Computed values

An O atom (bonded to 2 In and 1 Ga at 1.80 to 2.30 Å) in amorphous indium gallium oxide with an atomic In:Ga ratio of 3:1 (pristine, quenched model 5) was studied in LAK on r2SCAN geometries (remark: such values missed their lab check; a learned potential made the glass), where its electric quadrupole coupling constant C_Q of the O-17 nucleus equals 3.92 MHz.